HSE06 gives the (100) Ti₆Ni₂N surface (#12) (10.1 Å film) a WF of 4.7 eV. HSE06 gives a neutral oxygen vacancy defect (4-fold site) in MgCoCuO₄ (#74) (28-atom cell) a calculated largest energy gap near the Fermi level of 1.029 eV, a calculated energy of the lowest unoccupied state relative to the highest occupied state of 1.029 eV, a cell spin magnetic moment of 8 μ_B and a largest local magnetic moment (spin contribution) of 1.724 μ_B. DSH predicts that a gadolinium substitutional on barium in tetragonal BaO₂ (#139) (1 in 8) (remark: doubtful) has a calculated largest energy gap near the Fermi level of 5.085 eV. r2SCAN+D3(BJ) gives a neutral Te vacancy (site 3 of 3) in Cd7S3SeTe3 (R3m) (42-atom cell, from the pure elements) (remark: doubtful: it includes the strain energy of another functional's geometry) a formation energy E_f of 2.6 eV. PBEsol gives CeTeF (#129) a magnetic moment per atom of 0.3 μB per atom. PBEsol predicts that the (001) Sr₃Zn₃Ga surface (#2) (14.6 Å film) has a density of states N(E) averaged over approximately E_F ± 0.2 eV of 0.706 states/eV per atom. r²SCAN gives a neutral indium vacancy defect (next to 4 P) in In₅N₂P₂Sb (#119) (30-atom cell, from the pure elements) a formation energy E_f of 3.1 eV. HISS predicts that the (101) Sc₃Mo₄ surface (#139) (9.4 Å film) has a WF of 3.5 eV. r²SCAN predicts that the (010) surface of BiInO3 (Pna21) (11.3 Å film) has a CBM depth below vacuum of 2.9 eV. r2SCAN+D3(BJ)+SOC predicts that LaScSn₆ (#123) has a density of states N(E) averaged over approximately E_F ± 0.4 eV of 0.516 states/eV per atom. HSE06 predicts that Ir substituting for Co (site 4 of 5) in RuCo5 (P-3m1) (10% Ir) has a density of states N(E) averaged over approximately E_F ± 0.4 eV of 0.387 states/eV per atom, a spin polarization ratio near the Fermi energy of 0.91 %, a cell spin magnetic moment of 19.2 μ_B and a largest local magnetic moment (spin contribution) of 2.276 μ_B. r²SCAN predicts that InGa₄AlAs₃N₃ (#1) (remark: doubtful: the gap is so narrow that the bands may be inverted) has a directionally averaged hole effective mass (harmonic mean) of 0.538 m_0.